DFT results

Zn3Ga4Al2 (space group P3m1, No. 156) by r2SCAN meta-GGA => electrons per atom (filled shells, Zn 3d) 10, band centre from the Fermi level (filled shells, Zn 3d) -7.86 eV, electrons per atom (filled shells, Ga 4s) 1.3, band centre from the Fermi level (filled shells, Ga 4s) -5.56 eV, electrons per atom (filled shells, Ga 4p) 2.1, band centre from the Fermi level (filled shells, Ga 4p) -4.50 eV
La2PdAu2 (space group C2/m, No. 12) by r2SCAN meta-GGA => electrons per atom (filled shells, Au 5d) 9.6, band centre from the Fermi level (filled shells, Au 5d) -4.92 eV
PbFe2(P2O7)2 (space group P-1, No. 2) by r2SCAN+U => electrons per atom (filled shells, Pb 6s) 1.9, band centre from the valence band top (filled shells, Pb 6s) -5.23 eV, electrons per atom (filled shells, Pb 6p) 0.7, band centre from the valence band top (filled shells, Pb 6p) -3.58 eV, electrons per atom (filled shells, Fe 3d) 5.6, band centre from the valence band top (filled shells, Fe 3d) -5.69 eV
Ni2CoFe3(PO4)6 (space group R3, No. 146) by r2SCAN+U => electrons per atom (filled shells, P 3p) 1.0, band centre from the Fermi level (filled shells, P 3p) -5.11 eV, electrons per atom (filled shells, O 2p) 5.1, band centre from the Fermi level (filled shells, O 2p) -2.97 eV
BaSrMnTe3 (space group Cmcm) by r2SCAN+rVV10 => electrons per atom (filled shells, Te 5p) 5.2, band centre from the valence band top (filled shells, Te 5p) -1.51 eV
Tl2Y2PaSe6 (space group C2/m, No. 12) by r2SCAN+rVV10 => electrons per atom (filled shells, Tl 6s) 1.9, band centre from the valence band top (filled shells, Tl 6s) -5.40 eV, electrons per atom (filled shells, Tl 6p) 0.9, electrons per atom (filled shells, Y 4d) 1.7, electrons per atom (filled shells, Pa 6d) 2.4, electrons per atom (filled shells, Pa 5f) 1.8
LaYZn2Ga2 (space group P-3m1, No. 164) by r2SCAN meta-GGA => electrons per atom (filled shells, Zn 3d) 9.9, band centre from the Fermi level (filled shells, Zn 3d) -7.42 eV, electrons per atom (filled shells, Ga 4s) 1.3, band centre from the Fermi level (filled shells, Ga 4s) -6.43 eV, electrons per atom (filled shells, Ga 4p) 2.9, band centre from the Fermi level (filled shells, Ga 4p) -1.94 eV
La2PdN (space group Cmcm, No. 63) by r2SCAN meta-GGA => electrons per atom (filled shells, La 5d) 1.8, band centre from the Fermi level (filled shells, La 5d) -2.46 eV, electrons per atom (filled shells, La 4f) 0.2, band centre from the Fermi level (filled shells, La 4f) -2.51 eV, electrons per atom (filled shells, Pd 4d) 9.2, band centre from the Fermi level (filled shells, Pd 4d) -3.54 eV
Ni4Cu3Si (space group I4/mmm, No. 139) by r2SCAN meta-GGA => electrons per atom (filled shells, Ni 3d) 8.9, band centre from the Fermi level (filled shells, Ni 3d) -1.86 eV, electrons per atom (filled shells, Cu 3d) 9.7, band centre from the Fermi level (filled shells, Cu 3d) -3.02 eV, electrons per atom (filled shells, Si 3p) 3.1, band centre from the Fermi level (filled shells, Si 3p) -5.04 eV
Rb3PbF7 (space group Cm, No. 8) by r2SCAN meta-GGA => electrons per atom (filled shells, Rb 4p) 6.0, band centre from the valence band top (filled shells, Rb 4p) -7.30 eV, electrons per atom (filled shells, Pb 6s) 0.8, band centre from the valence band top (filled shells, Pb 6s) -6.02 eV, electrons per atom (filled shells, Pb 6p) 0.7, band centre from the valence band top (filled shells, Pb 6p) -2.94 eV
BaIn2Sn2 (space group I4/mmm, No. 139) by r2SCAN meta-GGA => electrons per atom (filled shells, Ba 5p) 6.0, band centre from the Fermi level (filled shells, Ba 5p) -14.68 eV, electrons per atom (filled shells, In 5s) 1.3, band centre from the Fermi level (filled shells, In 5s) -5.34 eV, electrons per atom (filled shells, In 5p) 1.9, band centre from the Fermi level (filled shells, In 5p) -3.71 eV
scotlandite (PbSO3) by r2SCAN meta-GGA => electrons per atom (filled shells, O 2p) 4.8, band centre from the valence band top (filled shells, O 2p) -3.84 eV